Simulation summary

* BaCaMgAsP in #36, Li_Mg center, growth conditions giving the lowest defect formation energy: r2SCAN+rVV10 with HSE06 band edges E_form (E_F at midgap) 0.18 eV
* m-ZrO2, H_i–N_O complex: PBE0 (remark: N_O–H_i(+5) may not be converged) complex binding energy (> 0 is attractive) for N_O[4+] + H_i[+] ⇌ (N_O-H_i)[5+] -0.50 eV
* BaZrO3 in I4/mcm, (110) surface, ending in BaO over ZrO2, from the bulk band edges: r2SCAN meta-GGA ionization potential (IP) 3.99 eV
* (11-20) Y3Mg3RhCuZn surface in #174, terminated by Y over Mg: r2SCAN meta-GGA work function 3.13 eV
* (001) CsAlCl4 surface in #62, terminated by Cl over Cl and CsCl2: r2SCAN+rVV10 Δz of surface Cl (positive away from the slab center) 0.08 angstrom
* (010) Mn3SiO4F2 surface in #62, terminated by Mn over F: r2SCAN+U Δz of surface Mn (positive away from the slab center) -0.20 angstrom
* (111) La4MgCo surface in #216, terminated by 3 La over Mg, 3 La and 3 Co: r2SCAN meta-GGA work function 2.78 eV
* (001) Ca5Pd2Au surface in #140, terminated by 2 Ca over CaPd2: r2SCAN meta-GGA work function 2.93 eV
* (001) MgNi2Sn2 surface in #59, terminated by Ni over Sn: r2SCAN meta-GGA work function 4.20 eV
* WGe2 in I4/mmm, (110) surface, ending in WGe2 over WGe2: r2SCAN meta-GGA mean of the two principal surface stresses (tension positive) 1.1 N/m
* CaRu2GeC in Cmcm, (112) surface, ending in Ru over Ge: r2SCAN meta-GGA mean of the two principal surface stresses (tension positive) 1.5 N/m
* Hf3SiO8 in #121, self-trapped hole: r2SCAN meta-GGA polaron stabilization energy 0.67 eV, E_t − E_v 1.85 eV, structural distortion energy ΔE_dist 1.18 eV, hopping energy barrier E_hop 0.33 eV
* perovskite LaTmO3, Zr_Tm center: r2SCAN with HSE06 band edges (remark: 4f levels left out) (+/0) defect level above the top of the valence band 5.25 eV, (+/0) defect level below the bottom of the conduction band 1.19 eV, (0/-) defect level above the top of the valence band 5.50 eV, (0/-) defect level below the bottom of the conduction band 0.95 eV, (-/2-) defect level above the top of the valence band 5.52 eV, (-/2-) defect level below the bottom of the conduction band 0.93 eV
* CrCoP in #62, neutral v_P center, P-rich: r2SCAN meta-GGA energy of formation with atoms fixed at their unrelaxed positions 3.95 eV, ΔM_net 0.7 Bohr magnetons
* (100) SrCu2S2 surface in #62, terminated by S over 2 Sr, from the bulk band edges: r2SCAN meta-GGA electron affinity (EA) 2.40 eV
* (10-10) ordered Mg0.8Cd0.2Te surface in #156, terminated by Mg3Cd2Te5 over Mg5Te5, from the bulk band edges: r2SCAN+rVV10 electron affinity (EA) 3.73 eV
* Ga8Ge in Fmmm, (001) surface, ending in Ga2Ge over 3 Ga: r2SCAN meta-GGA work function 4.40 eV
* (001) HgGeSe surface in #12, terminated by HgSe over Ge: r2SCAN+rVV10 Δz of surface Se (positive away from the slab center) -0.08 angstrom, Δz of surface Hg (positive away from the slab center) 0.27 angstrom
* (100) ordered Hg0.4Cd0.6Se0.2S0.8 surface in #119, terminated by Hg2Cd3SeS4 over Hg2Cd3SeS4, from the bulk band edges: HSE06 hybrid DFT ionization potential (IP) 6.16 eV
* PtS2 in #166, H_i center: HSE06 hybrid DFT (+/0) defect level above the top of the valence band 1.15 eV, (+/0) defect level below the bottom of the conduction band 0.61 eV, (0/-) defect level above the top of the valence band 1.47 eV, (0/-) defect level below the bottom of the conduction band 0.29 eV
* Cu2HfTe2Se in C2/m, Cu vacancy, site 4i at 0.29 0 0.58, in the growth that favours it most: r2SCAN with HSE06 band edges defect formation energy at the valence band maximum (q = 0) 0.39 eV, defect formation energy at the valence band maximum (q = -1) 0.42 eV
* (11-20) hexagonal K2GeF6 surface in #186, terminated by 2 F over K2GeF2: r2SCAN meta-GGA occupied surface-state energy relative to the VBM 0.43 eV, mean of the two principal surface stresses (tension positive) 0.0 N/m
* wurtzite GaN in #186, Ga_i–B_Ga complex: HSE06 hybrid DFT (remark: the host may rearrange around B_Ga–Ga_i(-1)) (0/-) defect level above the top of the valence band 3.14 eV, (0/-) defect level below the bottom of the conduction band 0.05 eV
* (110) Li4NpO5 surface in #87, terminated by Li over O and Li: r2SCAN meta-GGA occupied surface-state energy relative to the VBM 0.13 eV, mean of the two principal surface stresses (tension positive) -0.4 N/m
* Li5TlO4 in #137, Tl_Li center, 8f site at (0.12, 0.88, 0.25): r2SCAN with HSE06 band edges (remark: further charges may be stable) number of unpaired electrons in the +2 charge state 0.00, number of unpaired electrons in the +1 charge state 1, number of unpaired electrons in the 0 charge state 0.00
* MoS2 in P63/mmc, Mo vacancy: r2SCAN+rVV10 with HSE06 band edges (remark: The perfect crystal gains by a distortion that a defect or a carrier set off in another calculation, so it is probably unstable at 0 K, and these numbers are for the undistorted form) number of unpaired electrons in the -1 charge state 1, number of unpaired electrons in the -4 charge state 0.00
* zinc-blende SiGe in F-43m, P on Si's site next to P on Si's site, an ordered alloy: HSE06 hybrid DFT (remark: P_Si–P_Si(+2) can rearrange into a lower defect; P_Si–P_Si can rearrange into a lower defect; P_Si(+1) can rearrange into a lower defect) complex binding energy (> 0 is attractive) for Fermi level at the valence band maximum -0.29 eV, complex binding energy (> 0 is attractive) for Fermi level in the middle of the gap -0.29 eV
* (10-14) FeGaF6 surface in #148, terminated by 2 F over FeGaF2, from the bulk band edges: HSE06 hybrid DFT ionization potential (IP) 12.41 eV
* (10-12) VS surface in #194, terminated by S over 2 V: r2SCAN meta-GGA V magnetic moment (topmost sites, within atomic spheres) 2.20 Bohr magnetons
* zincite (ZnO), H_i–Cu_Zn complex: PBE0 complex binding energy (> 0 is attractive) for Cu_Zn[0] + H_i[+] ⇌ (Cu_Zn-H_i)[+] 0.46 eV
* CaNb2O4 in #57, Ca and Nb on each other's sites, charge: 0: r2SCAN meta-GGA ΔE for site exchange of a nearby atom pair 6.72 eV
* (10-11) BaCa2P2 surface in #164, terminated by Ca over P: r2SCAN+rVV10 mean of the two principal surface stresses (tension positive) 0.9 N/m